Computed values

According to HSE12s, LaCuGa2 (R-3m) (remark: without LO-TO splitting) has an ω_max(Γ) of 199 cm^-1.
According to GAM, PbPdPt2O6 (Cmmm, no. 65) (remark: without LO-TO splitting) has an ω_max(Γ) of 525 cm^-1.
At the PET-OMAD-S (machine-learned potential) level, SrZnInGa2 (Imm2, no. 44) shows a bulk modulus of 50 GPa.
According to DFT (PBEsol), FeSi2 (Fm-3m) (+0.5% biaxial strain in the (111) plane) has a DOS within ~0.2 eV of E_F of 0.875 states/eV per atom, an average v_F of 4.051 10⁵ m/s, a strain-induced change in total energy of 0.378 meV per atom and a mean in-plane stress σ_∥ (positive = tensile) of 1.006 GPa.